TASK predicts that vacant Ga site near the interface of pseudomorphic Al$_{0.25}$Ga$_{0.75}$N on GaN(0001) (1.6 Å deep on the Al$_{0.25}$Ga$_{0.75}$N side of interface 1 with Ga-polar (0001) GaN, 4 N neighbours) (remark: one site in one model; a metastable level in HSE06; a broken-symmetry spin state; the same calculation in HSE06 missed its lab check) has a (+1/0) charge transition level above the VBM of GaN of 0.01 eV. rev-vdW-DF2//r²SCAN+rVV10 predicts that initially bare W(110), after adsorbing 4.7 Br per nm² (0.85 nm² cell) (remark: r2SCAN+rVV10 missed its lab check on level shifts) has an electron work function of 4.38 eV and a change in work function from the unmodified surface of -0.62 eV.